Simulation summary

## methyl-terminated OSG (SiCOH) with Me/Si ≈ 0.33 (Si30C10O55H30 cell), reaction Si-O + CH3OH → Si-OCH3 + H-O of one molecule with one Si-O bond, at the saddle point for breaking a typical 1.62 Å bond between the Si under attack (4 O neighbors) and the leaving O (2 Si neighbors, bond angle 136°)
r2SCAN+rVV10 results
remark: the glass is a bond-switching model; the highest of 2 saddles
imaginary frequency ν‡ with the rest of the glass network frozen: 852 cm^-1
distance of the departing oxygen atom from the attacked silicon atom: 1.83 Å
r(Si_attacked–O_molecule): 1.79 Å
O(molecule)–H(transferred) distance: 1.26 Å
d(O_leaving–H_transferred): 1.17 Å

## amorphous oxide with a metal composition of In:Ga:Zn = 2:3:1, In atom (neighbours O at 2.00, 2.04, 2.08 and 2.12 Å; nearest metal Zn at 2.93 Å; 2.39 Å from the defect) at an O vacancy (charge +2; the missing O was bonded to 3 In and 1 Ga; nearest metals In at 2.4 Å, In at 2.4 Å, In at 2.5 Å, Ga at 2.6 Å and Ga at 2.6 Å)
LAK ΔSCF on r2SCAN geometries results
remark: not checked against measurements; a learned potential made the glass; includes a lasting rearrangement of the glass; without the cell's charged background, about 0.2 eV higher per unit of positive charge
ΔBE(In 3d) relative to the In mean in the defect-free film: 0.27 eV

## amorphous In-Zn oxide (In:Zn = 1:2), O atom (bonded to 1 In and 3 Zn; 3.71 Å from the defect) at interstitial H (charge -1; as H on metal; nearest metals Zn at 1.7 Å, In at 2.0 Å, Zn at 2.7 Å, In at 2.8 Å and Zn at 2.9 Å)
r2SCAN results
remark: not checked against measurements; a learned potential made the glass; usually not the lowest form at this charge; includes a lasting rearrangement of the glass; without the cell's charged background, about 0.2 eV higher per unit of positive charge; with the core hole its sign may differ
initial-state O 1s core-level binding energy shift relative to the O average in the defect-free film: 0.02 eV
defect-induced initial-state shift in the O 1s binding energy of the same atom: 0.25 eV

## K interstitial in a-Ta4N, seeded in the largest open-volume sites and relaxed, site-averaged
PBEsol on r2SCAN geometries results
remark: the same calculation in r2SCAN missed its lab check; a learned potential made the glass; some hops end in hardly any well; single hops understate the barrier to diffusion
migration barrier of the lowest-energy single hop, relative to its starting site: 1.96 eV
saddle-point solution energy of the lowest-barrier hop vs. bulk K: 6.66 eV

## amorphous Ga-Zn oxide (Ga:Zn = 1:2), O atom (bonded to 1 Ga and 3 Zn; 3.94 Å from the defect) at interstitial H (charge -1; as a hydroxyl; nearest metals Ga at 2.3 Å, Ga at 2.5 Å, Ga at 2.5 Å, Zn at 3.0 Å and Zn at 3.5 Å)
r2SCAN results
remark: such values missed their lab check; a learned potential made the glass; metals trap two of the electrons, and in HSE06 such forms are almost never as stable as charge +1
¹⁷O quadrupole coupling constant (C_Q): -2.73 MHz
η_Q: 0.04

## amorphous oxide with a metal composition of In:Ga:Zn = 1:2:1, Zn atom (bonded to 4 O; 2.95 Å from the defect) at an O vacancy holding one H (charge +1; as H on metal; the missing O was bonded to 1 In and 2 Ga; nearest metals Ga at 1.8 Å, In at 2.3 Å, Zn at 2.8 Å, Zn at 2.8 Å and Zn at 3.1 Å)
LAK on r2SCAN geometries results
remark: such values missed their lab check; a learned potential made the glass
zinc-67 quadrupolar coupling C_Q: 18.3 MHz

## a-InZnO (In:Zn = 2:1), Zn atom (bonded to 4 O at 1.89 to 2.00 Å), quenched sample no. 7, free of defects
r2SCAN with semicore states results
remark: such values missed their lab check; a learned potential made the glass
zinc-67 quadrupolar coupling C_Q: 21.6 MHz

## gas-phase ligand exchange between Si(CH3)2(OCH3)2 and Al(CH3)3 to form Si(CH3)3(OCH3) and Al(CH3O)(CH3)2
ωB97M-V//ωB97X-D3(BJ) results
κ_Eckart (highest TS, 100 °C): 1
κ_Eckart (highest TS, 200 °C): 1
κ_Eckart (highest TS, 300 °C): 1
κ_Eckart (highest TS, 400 °C): 1

## α-cristobalite SiO2(101) with 4.9 single silanols per nm², Cl atom (in C6H18BiClSbSi2; bonded to Bi; accepting an H bond from O) of the adsorbed product of the step O-BiCl2* + Sb(SiMe3)3 → O-BiCl(Sb(SiMe3)2)* + SiMe3Cl (earlier: BiCl3 binds at O-H and loses Cl as HCl), coverage 0.61 per nm²
r2SCAN on r2SCAN+rVV10 geometries results
remark: the product may have lower forms
ground-state partial charge on Cl from Bader analysis: -0.63 e

## Hf(NEtMe)4 adsorbed on GaN(0001), with OH on three in four of the top Ga atoms and H2O on the rest, molecular adsorption, coverage 0.95 nm⁻²
r2SCAN+rVV10 results
remark: the slab has an unscreened polarization field; the surface is metastable, as it has a lower form
minimum Hf-O distance between adsorbate Hf and surface O: 2.44 Å
minimum H-bond length, surface O-H···N (H···acceptor distance): 1.85 Å
largest change in Hf-N bond length on adsorption: 0.090 Å
largest change in C-N bond length on adsorption: 0.020 Å
largest change in C-H bond length on adsorption: -0.010 Å

## •N≡Si2Ga dangling bond with an added F, near the interface of Si3N4 on polar-face Al0.25Ga0.75N, 1.3 Å into the a-Si3N4 layer from interface 1 with the (0001) metal face of Al0.25Ga0.75N
HSE06 results
remark: one site in one model; shallow levels aren't counted; a lower structure may be missing; the passivant also bonds to other atoms; the passivant doesn't stay bonded at the defect; the defect moves or rebonds away from this site
stable charge state q at E_F = E_V (Al0.25Ga0.75N): 0.00 e
stable charge state at the CBM of Al0.25Ga0.75N: -2 e

## phosphosilicate glass with one P to eight Si (modelled as Si32P4O74), reaction Si-O + CH3OH → Si-OCH3 + H-O of one molecule with one Si-O bond, mean over 3 typical bonds
r2SCAN+rVV10 results
remark: this method missed its lab check on reaction energies; the glass is a bond-switching model
ΔE_rxn (vs. free molecule + empty glass, negative = favourable): 0.57 eV